Simulation summary

Compound & Symmetry & Case & Method & Remark & top zone-centre optical mode [1/cm] \\
\hline
BaBi2CaZn & Cmc2_1 & under biaxial strain of +1.5% in the (001) plane & vdW-DF3-opt2 & without LO-TO splitting & 213 \\